First-principles data

r²SCAN predicts that Sr5Ca3Ni4 (space group P1) has a mean interatomic distance between strontium and its 3 nearest neighbouring atoms of 3.085 Å.